Computed values

sillenite Bi12GeO20, (110) surface by DFT (r2SCAN) -> ΔE_ads (molecularly adsorbed CH4, this calculation's functional) -0.12 eV